Simulation summary

When ordered Mg₀.₅Cd₀.₅SnS₂ in Cmmm (P = 2 GPa) is calculated with DFT (PBE), the mean atomic volume is 22 Å3/atom. We ran optB88-vdW on Si3Ge5 in P-43m and found that its mean atomic volume is 23 Å3/atom. We ran rev-vdW-DF2 on HfIr3Rh3As4 in Amm2 (-2% biaxial strain in the (100) plane) and found that its mean atomic volume is 16 Å3/atom. We ran PET-OMat-S (machine-learned potential) on ordered TaAs₀.₅P₀.₅ in Imm2 (-1% isotropic strain within the (001) plane) and found that its mean atomic volume is 17 Å3/atom.